Computed values

Ag7 Al3 [P1, triclinic]
functional: SCAN+rVV10
DOS near E<sub>F</sub> (about ±0.4 eV): 0.251 states/eV per atom

Mo1 Se8 Ta2 W1 [P-6m2, hexagonal]
functional: rVV10
DOS near E<sub>F</sub> (about ±0.4 eV): 0.397 states/eV per atom

Pt5Se9Te [P3m1]
functional: optB88-vdW
DOS near E<sub>F</sub> (about ±0.4 eV): 0.280 states/eV per atom

Ge3 Y5 [P6<sub>3</sub>/mcm, hexagonal], Pd<sub>Ge</sub>, 1 in every 12 substituted
functional: r2SCAN+SOC
DOS near E<sub>F</sub> (about ±0.4 eV): 0.608 states/eV per atom